DFT results

Hf2ZrS6 (R-3) (+2% biaxial strain in the (0001) plane) was studied in vdW-DF-cx, where its theoretical band gap Eg equals 0.76 eV.
VRuO4 (Cmmm) (+2.4% uniaxial strain along [001]) was studied in vdW-DF-cx, where its density of states at the Fermi level equals 0.701 states/eV per atom, its E(ε) − E(0) equals 4.351 meV atom⁻¹ and its stress along the uniaxial loading direction (positive for tension) equals 5.017 GPa.
HfTaCN (Pmm2) was studied in PBE, where its theoretical band gap Eg equals 0.00 eV.
Within r²SCAN, AlGa2BP4 (No. 8) is found to have an atomic volume of 18.0 Å³/atom.